rhombohedral TaHfCu6Te7I (R3m, rhombohedral), temperature: 300, bands: hse06, carriers: electrons, doping: 19
functional: phonons at Γ and the response to a field (r2SCAN+rVV10)
static permittivity, as AMSET was given it: 8.6
polar phonon's effective energy: 16 meV

orthorhombic ZrCuTlSe3 (Cmcm, orthorhombic), temperature: 600, bands: hse06, carriers: electrons, doping: 19
functional: phonons at Γ and the response to a field (r2SCAN+rVV10)
static permittivity, as AMSET was given it: 48.6
polar phonon's effective energy: 19 meV

CdGeO3 perovskite, temperature: 300, bands: hse06, carriers: electrons, doping: 19
functional: phonons at Γ and the response to a field (r2SCAN)
static permittivity, as AMSET was given it: 19.4
polar phonon's effective energy: 67 meV

cubic BiHgBaNa (F-43m, cubic), temperature: 300, bands: hse06, carriers: holes, doping: 19
functional: phonons at Γ and the response to a field (r2SCAN+rVV10)
static permittivity, as AMSET was given it: 31.2
polar phonon's effective energy: 11 meV

LiNbTcBi (F-43m), temperature: 300, bands: hse06, carriers: holes, doping: 19
functional: phonons at Γ and the response to a field (r2SCAN)
static permittivity, as AMSET was given it: 60.0
polar phonon's effective energy: 33 meV

K4ZnGa12P10 (I-43m), temperature: 600, bands: hse06, carriers: electrons, doping: 19
functional: phonons at Γ and the response to a field (r2SCAN)
static permittivity, as AMSET was given it: 14.8
polar phonon's effective energy: 27 meV

cubic Sn2Ca6NH (Fm-3m, cubic), temperature: 600, bands: hse06, carriers: holes, doping: 19
functional: phonons at Γ and the response to a field (r2SCAN)
static permittivity, as AMSET was given it: 24.0
polar phonon's effective energy: 28 meV

monoclinic La2SrC6 (P2_1, monoclinic)
functional: phonons at Γ and the response to a field (r2SCAN)
static permittivity, as AMSET was given it: 27.6
polar phonon's effective energy: 39 meV

monoclinic Zn2Si2SbAs3 (C2, monoclinic)
functional: phonons at Γ and the response to a field (r2SCAN)
static permittivity, as AMSET was given it: 13.5
polar phonon's effective energy: 32 meV

tetragonal In2CuNaTe4 (I-4, tetragonal), temperature: 600, bands: hse06, carriers: holes, doping: 19
functional: phonons at Γ and the response to a field (r2SCAN)
static permittivity, as AMSET was given it: 11.4
polar phonon's effective energy: 19 meV

monoclinic AuCuAgY3Te6 (Cm, monoclinic)
functional: phonons at Γ and the response to a field (r2SCAN)
static permittivity, as AMSET was given it: 16.4
polar phonon's effective energy: 16 meV

orthorhombic ZnCdAs2P2 (C222_1, orthorhombic), temperature: 600, bands: hse06, carriers: electrons, doping: 19
functional: phonons at Γ and the response to a field (r2SCAN)
static permittivity, as AMSET was given it: 16.1
polar phonon's effective energy: 18 meV

hexagonal GaN
functional: phonons at Γ and the response to a field (r2SCAN)
static permittivity, as AMSET was given it: 9.9
polar phonon's effective energy: 91 meV

tetragonal MgCu2GeTe4 (I-42m, tetragonal)
functional: phonons at Γ and the response to a field (r2SCAN+rVV10)
static permittivity, as AMSET was given it: 13.9
polar phonon's effective energy: 28 meV

V2O5 (P4/n), temperature: 900, carriers: electrons, doping: 19
functional: phonons at Γ and the response to a field (r2SCAN+rVV10)
static permittivity, as AMSET was given it: 30.9
polar phonon's effective energy: 90 meV

rhombohedral Co4Ge3Sb6Te3 (R-3, rhombohedral), temperature: 300, bands: hse06, carriers: electrons, doping: 19
functional: phonons at Γ and the response to a field (r2SCAN)
static permittivity, as AMSET was given it: 33.5
polar phonon's effective energy: 26 meV